With HSE03+SOC, we obtain for Sc3HfAg4 (P4/mmm) a computed VBM–CBM gap of 0.00 eV.

With hybrid DFT (HSE06), we obtain for monoclinic ordered CaMgSi0.5Ge0.5 (Cm, monoclinic) a computed VBM–CBM gap of 0.28 eV.

With hybrid DFT (HSE06), we obtain for YAgSe2 (C2/m) (-1.5% biaxial strain in the (100) plane) a computed VBM–CBM gap of 2.52 eV.

Calculations on monoclinic PbS2O8 (C2/m, monoclinic) with hybrid DFT (HSE06) yield a computed VBM–CBM gap of 2.47 eV.

Calculations on monoclinic AsS (C2/c, monoclinic) (pressurized to 3 GPa) with DSH yield a computed VBM–CBM gap of 2.10 eV. Experiment gives AsS (realgar, P21/c) at ambient pressure a band gap of 2.5 eV.

Calculations on Sr2RuS4 (I4/mmm) with hybrid DFT (HSE06) yield a computed VBM–CBM gap of 0.00 eV.

With DFT-PBEsol, we obtain for orthorhombic NaCa2Ga4 (Immm, orthorhombic) (-0.75% biaxial strain parallel to (100)) a computed VBM–CBM gap of 0.00 eV.

Calculations on monoclinic Si2H2Cl4 (P21/c, monoclinic) with HSE06+D3 yield a computed VBM–CBM gap of 5.85 eV.

Calculations on tetragonal Cu2SrSnSe4 (I-42m, tetragonal) (pressurized to 4 GPa) with TPSSh (remark: doubtful) yield a computed VBM–CBM gap of 0.20 eV.

Calculations on rhombohedral GeAs2Te4 (R-3m, rhombohedral) with hybrid DFT (HSE06) yield a computed VBM–CBM gap of 0.37 eV.

With RS-DDH, we obtain for tetragonal CsHI2 (I4/mcm, tetragonal) (-0.5% uniaxial strain parallel to [100]) a computed VBM–CBM gap of 5.94 eV.

With vdW-DF3-opt1, we obtain for orthorhombic CSe2 (Pbcn, orthorhombic) (pressurized to 2 GPa) a computed VBM–CBM gap of 1.27 eV.

Calculations on Ta3SBr7 (Cm) (+3% uniaxial strain along [010], other dimensions held) with rev-vdW-DF2 yield a computed VBM–CBM gap of 0.77 eV.

With PBEsol+SOC, we obtain for ZrPo (P63/mmc) (+1.5% uniaxial strain along [1-100]) a computed VBM–CBM gap of 0.00 eV.

Calculations on orthorhombic Ca4BiTe2Br (Cccm, orthorhombic) with r²SCANh yield a computed VBM–CBM gap of 1.22 eV.

With DFT (r2SCAN), we obtain for tetragonal Ni5Pt3 (I-4m2, tetragonal) a computed VBM–CBM gap of 0.00 eV.

With DFT-PBEsol, we obtain for K3TaSeTe3 (R3m) (+1% uniaxial strain along [0001]) a computed VBM–CBM gap of 1.26 eV.

With GFN1-xTB (tight binding), we obtain for hexagonal BP (P63/mmc, hexagonal) (+1.5% biaxial (0001) strain at constant perpendicular cell length) a computed VBM–CBM gap of 0.82 eV. In the lab, unstrained BP (phase not stated) shows a band gap of 2.1 eV (indirect, approximate).

Calculations on trigonal BaCrV2O8 (P-3m1, trigonal) with DFT-PBEsol yield a computed VBM–CBM gap of 0.00 eV.

With hybrid DFT (HSE06), we obtain for monoclinic ZnBe2S3 (Cc, monoclinic) a computed VBM–CBM gap of 4.11 eV.

Calculations on Ag2NiCuAl6 (Amm2) with hybrid DFT (HSE06) yield a computed VBM–CBM gap of 0.00 eV.

With r²SCANh, we obtain for monoclinic TeO2 (C2, monoclinic) a computed VBM–CBM gap of 3.84 eV. Measurements on TeO2 (amorphous) find an optical gap of 3.37 eV.

Calculations on 3R-CaGe2 (R-3m, rhombohedral) with hybrid DFT (HSE06) yield a computed VBM–CBM gap of 0.00 eV.

Calculations on orthorhombic Pb2Sc2O5 (Pbam, orthorhombic) (pressurized to 6 GPa) with OFR2 yield a computed VBM–CBM gap of 1.64 eV.